First-principles data

- V₃O₄ (P2/c): r²SCAN calculated electronic band gap with the voids filled by Li atoms 0.39 eV
- GeV₄O₈ (F4̄3m), element: Li: r²SCAN calculated electronic band gap with the voids filled by Li atoms 0.19 eV
- V₁₃O₁₆ (C2), element: Li: r²SCAN calculated electronic band gap with the voids filled by Li atoms 0.22 eV
- niobium dioxide (P2₁/c), element: Li: r²SCAN calculated electronic band gap with the voids filled by Li atoms 0.36 eV
- V2O5 (Pnma), element: Li: r²SCAN calculated electronic band gap with the voids filled by Li atoms 0.83 eV
- niobium(III) oxide (C2/c), element: Li: r²SCAN calculated electronic band gap with the voids filled by Li atoms 0.00 eV